Simulation summary

MgYInCu in F-43m
functional: DFT (PBEsol)
formation energy per atom: -0.29 eV/atom

CrAl3 in I4/mmm
functional: HISS
remark: not the ground state
mean density of states in a window of roughly ±0.2 eV centred on EF: 0.315 states/eV per atom
spin polarisation of the electronic states near the Fermi level: -1.15 %
maximum local spin moment: 3.494 μ_B

MgInCu3Ag in R3m
functional: PET-OMAD-S (machine-learned potential)
formation energy per atom: -0.07 eV/atom

BaCuP in P-6m2
functional: r2SCAN meta-GGA
elastic constant C33: 118.0 GPa
elastic constant C44: 34.57 GPa
Poisson's ratio (Hill): 0.233
polycrystalline longitudinal sound velocity: 4.615 km s⁻¹
aggregate shear-wave velocity VS: 2.724 km s⁻¹
Debye temperature from elastic constants: 315.0 K